Calculated properties

rhombohedral Pb₅Rh₃Cs₂ in R3̄m / GGA-PBE / D_calc: 6.67 g/cm³ / energy above the lowest-energy combination of other phases: 23 meV atom⁻¹ / cohesive energy per atom: 3.45 eV atom⁻¹ / N(E_F): 0.81 per eV per atom
orthorhombic ScThGe₄ in Amm2 / r²SCAN / net magnetic moment μ: 0.00 Bohr magnetons per atom
delafossite LuAgO2 in R-3m, (01-12) surface / band alignment in G0W0 (on r²SCAN's bands) / G₀W₀ ionisation potential (IP): 6.51 eV / E_vac − E_CBM (G0W0, most stable face): 2.56 eV
tetragonal Th₃SbO₅ in P4/nmm / r²SCAN+rVV10 / formation enthalpy: -3.65 eV atom⁻¹